Computed values

compound, symmetry, method, result
La2Ir3CuGa4, P-4m2, r2SCAN meta-GGA, interband ε2 (0.5 eV) 66; interband ε2 (0.75 eV) 44; interband ε2 (1 eV) 31; interband ε2 (1.25 eV) 27; interband ε2 (1.5 eV) 24; interband ε2 (2 eV) 17
In2SiF6, P63mc, r2SCAN meta-GGA, hole mass (in the ab plane) 4.5 m_e; hole mass (along c) 2.9 m_e